DFT results

Q: What does r²SCAN ΔSCF on r²SCAN+rVV10 geometries give for a surface Ga atom (bonded to 4 O, and to N of the adsorbate; 1.1 Å below the adsorbate-free surface's top heavy atom) beside the adsorbed product of the step O-In(NMe2)2* + H2O → O-In(NMe2)(OH)* + HNMe2 (earlier: In(NMe2)3 monomer binds at O-H and loses NMe2 as HNMe2) on amorphous InGaZnO4 with 6.9 OH per nm² (coverage 0.86 per nm²) (remark: its lab check passed, but had no case like this; one small patch, and a learned potential made the glass; the surface is metastable, as it has a lower form; the product may have lower forms)?
A: The gallium 2p3/2 core-electron binding energy shift (ΔCEBE) from the same level in the substrate is 0.15 eV, the ΔBE_initial(Ga 2p3/2) vs. substrate peak is -0.09 eV and the Ga 2p3/2 final-state shift vs. the substrate line is 0.24 eV.

Q: What does HSE06 ΔSCF on r²SCAN+rVV10 geometries give for a surface Ga atom (bonded to 2 O and 3 F; 1.2 Å below the surface's top heavy atom; one of 4 alike) of fluorinated β-Ga2O3(010), with 2.9 terminal F and 8.7 bridging F per nm² (remark: its lab check passed, but had no case like this; the surface is metastable, as it has a lower form)?
A: The gallium 2p3/2 core-electron binding energy shift (ΔCEBE) from the same level in the substrate is 1.05 eV.

Q: What does HSE06 ΔSCF on r²SCAN+rVV10 geometries give for a surface Ga atom (bonded to 3 N, and to N of the adsorbate; level with the adsorbate-free surface's top heavy atom; Ga-N 1.87 to 1.98 Å, Ga-adsorbate N 2.04 Å; one of 2 alike) beside the adsorbed product of the step Hf(NMe2)4 → Hf(NMe2)3* + NMe2* on bare GaN(10-10) (coverage 1.01 per nm²) (remark: its lab check passed, but had no case like this; the product may have lower forms)?
A: The gallium 2p3/2 core-electron binding energy shift (ΔCEBE) from the same level in the substrate is 0.12 eV.

Q: What does HSE06 ΔSCF on r²SCAN+rVV10 geometries give for a surface Ga atom (bonded to 3 As, and to Cl of the adsorbate; 0.5 Å below the adsorbate-free surface's top heavy atom) beside intact adsorbed HfCl4 on bare GaAs(110) (coverage 0.74 per nm²) (remark: its lab check passed, but had no case like this)?
A: The gallium 2p3/2 core-electron binding energy shift (ΔCEBE) from the same level in the substrate is 0.22 eV.

Task: estimate the r²SCAN ΔSCF on r²SCAN+rVV10 geometries result for a Ga atom (in CH3Ga; bonded to C, and to 3 Co of the surface) of reacted GaMe3 (split into CH3Ga (on Co) and 2 × CH3 (on Co)) on bare Co(0001) slab (coverage 1.19 per nm²) (remark: not checked against measurements; other products may be lower).
Answer: core-level Ga 2p3/2 binding-energy shift (relative to Ga bonded to 3 C in gaseous GaMe3, after adding the adsorbate-free surface's work function) -1.77 eV, initial-state part of the Ga 2p3/2 shift (relative to Ga bonded to 3 C in gaseous GaMe3, after adding the adsorbate-free surface's work function) 1.63 eV and final-state (screening) part of the Ga 2p3/2 shift (relative to Ga bonded to 3 C in gaseous GaMe3, after adding the adsorbate-free surface's work function) -3.40 eV

Q: What does HSE06 ΔSCF on r²SCAN+rVV10 geometries give for a Ga atom (in C2H6Ga; bonded to 2 C, and to Si of the surface) of the adsorbed product of the step Si-H* + GaMe3 → Si-GaMe2* + CH4 on Si(100)-(2×1) with the dangling bond of every dimer atom saturated by one H (coverage 0.85 per nm²) (remark: not checked against measurements; the product may have lower forms)?
A: The Ga 2p3/2 binding energy shift relative to Ga bonded to 3 C in gas-phase trimethylgallium is -1.31 eV.

Q: What does PBEsol ΔSCF on r²SCAN+rVV10 geometries give for a Ga atom (in C4H10Ga; bonded to 2 C, and to 4 W of the surface) of reacted GaEt3 (split into C4H10Ga (on W) and C2H5 (on W)) on bare W(110) slab (coverage 0.88 per nm²) (remark: not checked against measurements; other products may be lower)?
A: The core-level Ga 2p3/2 binding-energy shift (relative to Ga bonded to 3 C in gaseous GaEt3, after adding the adsorbate-free surface's work function) is -1.68 eV.

Q: What does r²SCAN ΔSCF on r²SCAN+rVV10 geometries give for a Ga atom (bonded to Cl, and to 3 Cu of the surface) of intact adsorbed GaCl on bare Cu(111) slab (coverage 1.14 per nm²) (remark: not checked against measurements)?
A: The ΔBE(Ga 2p3/2) vs. Ga bonded to Cl in GaCl(g) (adsorbate-free surface work function Φ added) is -3.68 eV, the initial-state part of BE(Ga 2p3/2) + Φ(adsorbate-free surface) − BE(2p3/2 of Cl-bonded Ga in GaCl gas) is 0.57 eV and the core-hole screening part of the Ga 2p3/2 CLS relative to Ga bonded to Cl in an isolated GaCl molecule, with the pre-adsorption surface work function added to the binding energy is -4.25 eV.